Calculated properties

- MoS2Se6Ti2Zr (space group C2): r2SCAN meta-GGA (remark: doubtful: it includes the strain energy of another functional's geometry) energy of mixing from Ti2ZrMoSe8 and Ti2ZrMoS8 in the C2/m structure 0.669 meV/atom
- MoS5Se3Ti2Zr (space group Cm): HSE06 hybrid DFT (remark: doubtful: it includes the strain energy of another functional's geometry) energy of mixing from Ti2ZrMoSe8 and Ti2ZrMoS8 in the C2/m structure -0.841 meV/atom